Calculations on the bond scission of adsorbed PF2O that gives PFO* and F* on rhodium (100) with harmonic transition-state theory on RPBE//rev-vdW-DF2 yield a log10 of the forward rate constant in s⁻¹ (200 °C) of 2.5, a log10 of the forward rate constant in s⁻¹ (300 °C) of 4.3, a log10 of the forward rate constant in s⁻¹ (400 °C) of 5.5 and a log10 of the backward rate constant in s⁻¹ (300 °C, per site at unit coverages) of 5.4.

Calculations on an O atom (in C4H11O3Ti; bonded to C and Ti) of the adsorbed product of the step O-Ti(OEt)3* + H2O → O-Ti(OH)(OEt)2* + EtOH (earlier: Ti(OEt)4 monomer binds at O-H and loses OEt as EtOH) on hydroxylated anatase TiO2(001) surface (4.7 terminal OH/nm²) (areal coverage of 0.78 per square nanometer) with r²SCAN ΔSCF on r²SCAN+rVV10 geometries (remark: its lab check passed, but had no case like this; the real surface's full reconstruction is left out; the product may have lower forms) yield a core-level O 1s binding energy (from the vacuum level of the adsorbate-free surface, calibrated to one measured line) of 536.46 eV, a core-level O 1s binding-energy shift (relative to the substrate's own line) of 0.81 eV, an initial-state part of the O 1s shift (relative to the substrate's own line) of -0.22 eV and a final-state (screening) part of the O 1s shift (relative to the substrate's own line) of 1.03 eV.